| formula | symmetry | system | functional | mean density of states in a window of roughly ±0.4 eV centred on EF [states/eV per atom] |
|---|---|---|---|---|
| TiTe | Pnma | Br substituting for Te, 1 in 16 | HSE06 | 0.408 |